Computed values

(011̄1)-oriented TlH₃Br₄ surface (space group No. 167) by r2SCAN+rVV10 -> surface energy per unit area 0.19 J m-2